Simulation summary

vacancy-compensated Ca-doped Pca2₁ ZrO2, Ca on 3.12% of cation sites and vacancies on 1.56% of O sites, (001) film, -3% biaxial strain, Zr31CaO63 SQS cell, single domain, axis 1 = long axis, axis 3 ∥ P (fluorite reference)
functional: r2SCAN+rVV10
elastic constant C33 without internal-strain relaxation: 438 GPa

vacancy-compensated Ba-doped Pca2₁ Hf0.5Zr0.5O2, Ba on 3.12% of cation sites and vacancies on 1.56% of O sites, (111) film, +3% biaxial strain, Zr16Hf15BaO63 SQS cell, single domain, axis 1 = long axis, axis 3 ∥ P (fluorite reference)
functional: r2SCAN+rVV10
elastic constant C33 without internal-strain relaxation: 402 GPa

polar Pca2₁ ZrO2 with cation-site fractions of 9.38% Sc and 9.38% V, σ = 0, Zr26Sc3V3O64 SQS (one configuration), monodomain, direction 1 = longest axis, direction 3 = +P defined from the fluorite structure
functional: r2SCAN+rVV10
elastic constant C33 without internal-strain relaxation: 428 GPa

Li/Ta co-substituted wurtzite GaN with cation-site fractions of 12.5% Li and 12.5% Ta, single-domain, fully relaxed Ga36Li6Ta6N48 supercell, one special quasi-random structure
functional: r2SCAN+rVV10
elastic constant C33 without internal-strain relaxation: 404 GPa

wurtzite AlN with B on 16.7% of the cation sites, (0001) film at -1% biaxial strain, one quasi-random Al40B8N48 cell, single domain
functional: r2SCAN+rVV10
elastic constant C33 without internal-strain relaxation: 536 GPa

polar orthorhombic (Pca21) ZrO2 with Ga on 12.5% of the cation sites and F on 6.25% of the anion sites, stress-free, one quasi-random Zr28Ga4O60F4 cell, single domain, axis 1 the long one and 3 along the polarization as counted from fluorite
functional: r2SCAN+rVV10
elastic constant C33 without internal-strain relaxation: 427 GPa

scandium-doped wurtzite AlN (41.7% of cation sites), (0001) monodomain film, in-plane biaxial strain +2%, a single quasi-random Al28Sc20N48 configuration
functional: r2SCAN+rVV10
elastic constant C33 without internal-strain relaxation: 319 GPa

vacancy-compensated Gd-doped Pca2₁ Hf0.5Zr0.5O2, Gd on 6.25% of cation sites and vacancies on 1.56% of O sites, (001) film, -3% biaxial strain, Hf15Zr15Gd2O63 SQS cell, single domain, axis 1 = long axis, axis 3 ∥ P (fluorite reference)
functional: r2SCAN+rVV10
elastic constant C33 without internal-strain relaxation: 454 GPa

vacancy-compensated Be-doped Pca2₁ ZrO2, Be on 3.12% of cation sites and vacancies on 1.56% of O sites, (001) film, -2% biaxial strain, Zr31BeO63 SQS cell, single domain, axis 1 = long axis, axis 3 ∥ P (fluorite reference)
functional: r2SCAN+rVV10
elastic constant C33 without internal-strain relaxation: 442 GPa

polar orthorhombic (space group No. 29) Hf0.5Zr0.5O2 co-substituted with Y (12.5% of cation sites) and Ce (6.25% of cation sites) plus compensating O-site vacancies (3.12% of O sites), σ = 0, Hf13Zr13Y4Ce2O62 SQS (one configuration), monodomain, direction 1 = longest axis, direction 3 = +P defined from the fluorite structure
functional: r2SCAN+rVV10
remark: the polar phase is strongly distorted; a more distorted form of the stress-free polar phase is lower
elastic constant C33 without internal-strain relaxation: 430 GPa

titanium-doped Hf0.5Zr0.5O2 in the polar Pca2_1 phase, Ti on 12.5% of cation sites, σ = 0, Hf14Zr14Ti4O64 SQS (one configuration), monodomain, direction 1 = longest axis, direction 3 = +P defined from the fluorite structure
functional: r2SCAN+rVV10
elastic constant C33 without internal-strain relaxation: 442 GPa

polar Pca2₁ ZrO2 with cation-site fractions of 9.38% Al and 9.38% V, σ = 0, Zr26Al3V3O64 SQS (one configuration), monodomain, direction 1 = longest axis, direction 3 = +P defined from the fluorite structure
functional: r2SCAN+rVV10
remark: the polar phase is strongly distorted
elastic constant C33 without internal-strain relaxation: 437 GPa

polar Pca2₁ ZrO2 with cation-site fractions of 12.5% Ga and 12.5% Ta, σ = 0, Zr24Ga4Ta4O64 SQS (one configuration), monodomain, direction 1 = longest axis, direction 3 = +P defined from the fluorite structure
functional: r2SCAN+rVV10
remark: linear only in small strains
elastic constant C33 without internal-strain relaxation: 446 GPa

o-HfO2 (Pca2₁, polar), (101) film, +3% biaxial strain, single domain, axis 1 = long axis, axis 3 ∥ P (fluorite reference)
functional: r2SCAN+rVV10
elastic constant C33 without internal-strain relaxation: 436 GPa

vacancy-compensated La-doped Pca2₁ Hf0.5Zr0.5O2, La on 12.5% of cation sites and vacancies on 3.12% of O sites, σ = 0, Hf14Zr14La4O62 SQS (one configuration), monodomain, direction 1 = longest axis, direction 3 = +P defined from the fluorite structure
functional: r2SCAN+rVV10
elastic constant C33 without internal-strain relaxation: 414 GPa

vacancy-compensated Sc-doped Pca2₁ ZrO2, Sc on 6.25% of cation sites and vacancies on 1.56% of O sites, (001) film, -2% biaxial strain, Zr30Sc2O63 SQS cell, single domain, axis 1 = long axis, axis 3 ∥ P (fluorite reference)
functional: r2SCAN+rVV10
elastic constant C33 without internal-strain relaxation: 438 GPa

vacancy-compensated Mg-doped Pca2₁ ZrO2, Mg on 3.12% of cation sites and vacancies on 1.56% of O sites, (001) film, -2% biaxial strain, Zr31MgO63 SQS cell, single domain, axis 1 = long axis, axis 3 ∥ P (fluorite reference)
functional: r2SCAN+rVV10
elastic constant C33 without internal-strain relaxation: 434 GPa

polar orthorhombic (Pca21) Hf0.5Zr0.5O2 with Lu on 12.5% of the cation sites and compensating vacancies on 3.12% of the O sites, stress-free, one quasi-random Hf14Zr14Lu4O62 cell, single domain, axis 1 the long one and 3 along the polarization as counted from fluorite
functional: r2SCAN+rVV10
elastic constant C33 without internal-strain relaxation: 429 GPa

cerium-doped ZrO2 in the polar Pca2_1 phase, Ce on 6.25% of cation sites, (001) film, -3% biaxial strain, Zr30Ce2O64 SQS cell, single domain, axis 1 = long axis, axis 3 ∥ P (fluorite reference)
functional: r2SCAN+rVV10
elastic constant C33 without internal-strain relaxation: 439 GPa

vacancy-compensated Dy-doped Pca2₁ Hf0.5Zr0.5O2, Dy on 18.8% of cation sites and vacancies on 4.69% of O sites, σ = 0, Hf13Zr13Dy6O61 SQS (one configuration), monodomain, direction 1 = longest axis, direction 3 = +P defined from the fluorite structure
functional: r2SCAN+rVV10
remark: the polar phase is strongly distorted; a more distorted form of the stress-free polar phase is lower
elastic constant C33 without internal-strain relaxation: 422 GPa

vacancy-compensated Sr-doped Pca2₁ Hf0.5Zr0.5O2, Sr on 3.12% of cation sites and vacancies on 1.56% of O sites, (111) film, +3% biaxial strain, Zr16Hf15SrO63 SQS cell, single domain, axis 1 = long axis, axis 3 ∥ P (fluorite reference)
functional: r2SCAN+rVV10
elastic constant C33 without internal-strain relaxation: 408 GPa

Li/Ti co-substituted wurtzite GaN with cation-site fractions of 12.5% Li and 25% Ti, single-domain, fully relaxed Ga30Ti12Li6N48 supercell, one special quasi-random structure
functional: r2SCAN+rVV10
elastic constant C33 without internal-strain relaxation: 384 GPa

polar orthorhombic (Pca21) ZrO2 with La on 12.5% of the cation sites and compensating vacancies on 3.12% of the O sites, with the dopants filling adjacent cation planes in turn, normal to the polar phase's b axis, stress-free, Zr28La4O62 cell, single domain, axis 1 the long one and 3 along the polarization as counted from fluorite
functional: r2SCAN+rVV10
remark: linear only in small strains
elastic constant C33 without internal-strain relaxation: 399 GPa

vacancy-compensated Lu-doped Pca2₁ ZrO2, Lu on 6.25% of cation sites and vacancies on 1.56% of O sites, (001) film, -2% biaxial strain, Zr30Lu2O63 SQS cell, single domain, axis 1 = long axis, axis 3 ∥ P (fluorite reference)
functional: r2SCAN+rVV10
elastic constant C33 without internal-strain relaxation: 436 GPa